Computed values

[rev-vdW-DF2] CH3NH2 on the Sc/Si-terminated ScSi(010) surface (c < a < b setting) (remark: the program warned about an electronic state): ΔE_ZPE,ads = 0.06 eV, sum of net atomic Bader charges over the adsorbate = -0.05 e, change in work function due to adsorption of one adsorbate per 1.16 nm² = -0.45 eV, highest adsorbate normal-mode frequency (harmonic approximation) = 3388 cm-1
[rev-vdW-DF2] Ru(C6H6)(chd) adsorbed on Al-terminated RuAl(100), chd: 1,3-cyclohexadiene: ΔE_ZPE,ads = 0 eV, sum of net atomic Bader charges over the adsorbate = -0.13 e, change in work function due to adsorption of one adsorbate per 1.61 nm² = -0.35 eV, highest adsorbate normal-mode frequency (harmonic approximation) = 3112 cm-1
[rev-vdW-DF2] SiI2 on Si-terminated tetragonal WSi2(112) (remark: a pose with a barely broken bond is lower; some starts fell apart, so it may be short-lived): ΔE_ZPE,ads = 0.04 eV, sum of net atomic Bader charges over the adsorbate = -0.11 e, change in work function due to adsorption of one adsorbate per 1.24 nm² = 0.21 eV, highest adsorbate normal-mode frequency (harmonic approximation) = 399 cm-1
[rev-vdW-DF2] AlH3 adsorbed on the Al-terminated (110) surface of γ-TiAl: ΔE_ZPE,ads = 0.06 eV, sum of net atomic Bader charges over the adsorbate = -1.21 e, change in work function due to adsorption of one adsorbate per 1.37 nm² = 0.14 eV, highest adsorbate normal-mode frequency (harmonic approximation) = 1831 cm-1
[rev-vdW-DF2] CH3C(CH2)CH3 on the Al-terminated (110) surface of Al3Ti: ΔE_ZPE,ads = 0.01 eV, sum of net atomic Bader charges over the adsorbate = -0.07 e, change in work function due to adsorption of one adsorbate per 1.4 nm² = -0.46 eV, highest adsorbate normal-mode frequency (harmonic approximation) = 3119 cm-1
[rev-vdW-DF2] PtO/Pt(111): ΔE_ZPE,ads = 0.03 eV, sum of net atomic Bader charges over the adsorbate = -0.04 e, change in work function due to adsorption of one adsorbate per 1.29 nm² = 0.40 eV, highest adsorbate normal-mode frequency (harmonic approximation) = 861 cm-1
[rev-vdW-DF2] Al(acac)Cl2 adsorbed on Al/Sc-terminated Al3Sc(111), acac: acetylacetonate: ΔE_ZPE,ads = -0.05 eV, sum of net atomic Bader charges over the adsorbate = -2.42 e, change in work function due to adsorption of one adsorbate per 2.03 nm² = 0.03 eV, highest adsorbate normal-mode frequency (harmonic approximation) = 3057 cm-1
[rev-vdW-DF2] CH2CH2CH2CH2CH2 ring adsorbed on Co/Si-terminated CoSi(100): ΔE_ZPE,ads = -0.03 eV, sum of net atomic Bader charges over the adsorbate = -0.01 e, change in work function due to adsorption of one adsorbate per 1.17 nm² = -0.43 eV, highest adsorbate normal-mode frequency (harmonic approximation) = 3009 cm-1
[rev-vdW-DF2] CH3CH(OH)CH2NCH2 adsorbed on Ni-terminated δ-Ni2Si(100) (axes b < a < c): ΔE_ZPE,ads = 0.05 eV, sum of net atomic Bader charges over the adsorbate = 0.00 e, change in work function due to adsorption of one adsorbate per 1.05 nm² = -1.45 eV, highest adsorbate normal-mode frequency (harmonic approximation) = 3457 cm-1
[rev-vdW-DF2] CH3Cl on the Al-terminated (110) surface of Al3Ta: ΔE_ZPE,ads = 0.02 eV, sum of net atomic Bader charges over the adsorbate = -0.06 e, change in work function due to adsorption of one adsorbate per 1.4 nm² = -0.41 eV, highest adsorbate normal-mode frequency (harmonic approximation) = 3091 cm-1
[rev-vdW-DF2] AlCl3/Mo(321) (remark: some starts fell apart, so it may be short-lived): ΔE_ZPE,ads = 0.01 eV, sum of net atomic Bader charges over the adsorbate = -0.59 e, change in work function due to adsorption of one adsorbate per 1.11 nm² = 0.09 eV, highest adsorbate normal-mode frequency (harmonic approximation) = 381 cm-1
[rev-vdW-DF2] MoI3 adsorbed on Si-terminated hexagonal MoSi2(10-11) (remark: the surface itself rearranges; some starts fell apart, so it may be short-lived): ΔE_ZPE,ads = 0.03 eV, sum of net atomic Bader charges over the adsorbate = -0.72 e, change in work function due to adsorption of one adsorbate per 1.07 nm² = -0.16 eV, highest adsorbate normal-mode frequency (harmonic approximation) = 245 cm-1
[rev-vdW-DF2] CH3CH(CH3)NH2 on the Si-terminated (111) surface of CoSi2: ΔE_ZPE,ads = 0.07 eV, sum of net atomic Bader charges over the adsorbate = -0.01 e, change in work function due to adsorption of one adsorbate per 1.12 nm² = -1.23 eV, highest adsorbate normal-mode frequency (harmonic approximation) = 3354 cm-1
[rev-vdW-DF2] Al(N(CH3)2)F2 adsorbed at the Al/Rh-terminated (110) face of RhAl: ΔE_ZPE,ads = 0.02 eV, sum of net atomic Bader charges over the adsorbate = -0.32 e, change in work function due to adsorption of one adsorbate per 1.01 nm² = 0.02 eV, highest adsorbate normal-mode frequency (harmonic approximation) = 2983 cm-1
[rev-vdW-DF2] SiCl3N(C(CH3)(NCH3))(CH3) adsorbed on Si-terminated MnP-type RhSi(011) (axes b < a < c) (remark: a lower, chelated state may have been missed): ΔE_ZPE,ads = 0.05 eV, sum of net atomic Bader charges over the adsorbate = -0.11 e, change in work function due to adsorption of one adsorbate per 1.58 nm² = -1.07 eV, highest adsorbate normal-mode frequency (harmonic approximation) = 3074 cm-1
[rev-vdW-DF2] CO adsorbed on N/Ti-terminated TiN(100): ΔE_ZPE,ads = 0.06 eV, sum of net atomic Bader charges over the adsorbate = -0.27 e, change in work function due to adsorption of one adsorbate per 1.07 nm² = 0.28 eV, highest adsorbate normal-mode frequency (harmonic approximation) = 1961 cm-1